Computed values

crystal  symmetry  system  method  remark  result
CaCuBi(0001) surface  P6₃/mmc  top layer half a layer of Ca, then CuBi  r²SCAN+rVV10  -  outward relaxation of surface Ca atoms relative to the slab center -0.47 Å
ZnScInSe₃(041) surface  Cmcm  top layer half a layer of ScSe₄, then In  r²SCAN+rVV10  -  outward relaxation of surface Sc atoms relative to the slab center -0.53 Å
U3Si2C2  I4/mmm  (101) surface, ending in half a plane of U over U and C  r2SCAN  -  outward relaxation of surface U atoms relative to the slab center -0.36 Å
La3Pt4Ga4  Immm  (011) surface, ending in LaGa over Pt  r2SCAN  -  outward relaxation of surface Ga atoms relative to the slab center -0.17 Å; outward relaxation of surface La atoms relative to the slab center -0.11 Å
CuSiF₆·4H₂O(111) surface  P2₁/c  top layer F, then 2 H  r²SCAN+rVV10  -  outward relaxation of surface F atoms relative to the slab center -0.03 Å
HfZr₂NiRh₂Al₃(010) surface  Amm2  top layer Zr, then Rh  r2SCAN  -  outward relaxation of surface Zr atoms relative to the slab center -0.24 Å
ordered Mg₀.₂₅Cd₀.₇₅O(210) surface  P-43m  top layer half a layer of MgCd, then O  r2SCAN  -  outward relaxation of surface Mg atoms relative to the slab center -0.35 Å; outward relaxation of surface Cd atoms relative to the slab center -0.21 Å
PrTeCl(001) surface  P4/nmm  top layer half a layer of Cl, then Pr  r²SCAN+rVV10  -  outward relaxation of surface Cl atoms relative to the slab center -0.17 Å
CaTiTeO₆(0001) surface  P312  top layer half a layer of Ca, then 3 O  r2SCAN  -  outward relaxation of surface Ca atoms relative to the slab center -0.54 Å
Ru₂PdGa₃(010) surface  Cmmm  top layer Ga, then Ru  r2SCAN  -  outward relaxation of surface Ga atoms relative to the slab center 0.08 Å
MnAsS(010) surface  Pmn2₁  top layer S, then Mn  r2SCAN  -  outward relaxation of surface S atoms relative to the slab center -0.63 Å
Sc₄SbTe₄(101) surface  C2/m  top layer Sc₄SbTe₄, then Sc₄SbTe₄  r²SCAN+rVV10  -  outward relaxation of surface Sb atoms relative to the slab center 0.17 Å
Pd₅TlAs(100) surface  P4/mmm  top layer half a layer of Pd₂Tl, then Pd₃As  r2SCAN  -  outward relaxation of surface Pd atoms relative to the slab center -0.20 Å; outward relaxation of surface Tl atoms relative to the slab center 0.09 Å
La₅Pt₂(001) surface  C2/c  top layer LaPt, then La  r2SCAN  -  outward relaxation of surface Pt atoms relative to the slab center -0.34 Å; outward relaxation of surface La atoms relative to the slab center -0.20 Å
K₂NaMoF₆(110) surface  Fm-3m  top layer 2 F, then K₂NaMoF₂  r²SCAN+U  -  outward relaxation of surface F atoms relative to the slab center -0.22 Å
alpha-Ta(110) surface  -  top layer Ta, then Ta  r2SCAN  -  outward relaxation of surface Ta atoms relative to the slab center -0.10 Å
InSb₂Se₃(0001) surface  P-3m1  top layer Se, then In  r²SCAN+rVV10  -  outward relaxation of surface Se atoms relative to the slab center 0.00 Å
scheelite-type CaSeO₄(001) surface  -  top layer 2 O, then CaSe  r2SCAN  -  outward relaxation of surface O atoms relative to the slab center 0.03 Å
Rb2PtC2  P-3m1  (10-10) surface, ending in Rb over PtC2  r2SCAN  The ionisation energy lies outside the usual range, so it may be wrong  outward relaxation of surface Rb atoms relative to the slab center -0.14 Å
SrNdCuS₃(001) surface  Pnma  top layer Sr, then S  r2SCAN  -  outward relaxation of surface Sr atoms relative to the slab center -0.60 Å
C₁₂H₁₆AgClN₄O₆(001) surface  P-42₁c  top layer 2 H, then 2 H (out of H₂O₂), 2 C (out of C₂N₂), 2 H, C₂O (out of C₄O), half a layer of H, 2 C (out of C₄O), 2 N (out of C₂N₂), 2 O (out of H₂O₂) and AgCl  r²SCAN+rVV10  -  outward relaxation of surface H atoms relative to the slab center -0.27 Å
Cr₂IrB₂(221) surface  Pnnm  top layer Cr₂B₂, then Ir  r2SCAN  -  outward relaxation of surface B atoms relative to the slab center -0.11 Å
Li₂BaMg₂Si₂(10-11) surface  R-3m  top layer Li, then Si  r2SCAN  -  outward relaxation of surface Li atoms relative to the slab center -0.08 Å
ZrFeSi(101) surface  Pnma  top layer ZrSi, then Zr  r2SCAN  -  outward relaxation of surface Zr atoms relative to the slab center -0.12 Å; outward relaxation of surface Si atoms relative to the slab center -0.03 Å
La5O2NS4  C2/m  (201) surface, ending in S over O  r2SCAN  -  outward relaxation of surface S atoms relative to the slab center -0.20 Å
PbS  Pnma  (011) surface, ending in S over Pb  r²SCAN+rVV10  -  outward relaxation of surface S atoms relative to the slab center -0.22 Å
MgSeO3·2H2O  P21/c  (011) surface, ending in OH (out of O2H) over 2 H, O (out of O2H) and O  r2SCAN  -  outward relaxation of surface H atoms relative to the slab center -0.05 Å; outward relaxation of surface O atoms relative to the slab center -0.31 Å
GdCd₂(10-11) surface  P6/mmm  top layer Cd, then Gd  r2SCAN  -  outward relaxation of surface Cd atoms relative to the slab center -0.22 Å
Pr2Ta2O7Cl2  C2/m  (010) surface, ending in Pr2Ta2O7Cl2 over Pr2Ta2O7Cl2  r2SCAN  -  outward relaxation of surface Pr atoms relative to the slab center -0.10 Å; outward relaxation of surface Ta atoms relative to the slab center -0.13 Å; outward relaxation of surface Cl atoms relative to the slab center 0.36 Å
Co₅Al₄Si(001) surface  P4/mmm  top layer half a layer of Si, then Co  r2SCAN  -  outward relaxation of surface Si atoms relative to the slab center -0.30 Å
CaPtIn(100) surface  Pnma  top layer Ca, then In  r2SCAN  -  outward relaxation of surface Ca atoms relative to the slab center -0.21 Å
Sc₂Pt₂In(100) surface  P4/mbm  top layer half a layer of In, then Pt  r2SCAN  -  outward relaxation of surface In atoms relative to the slab center -0.12 Å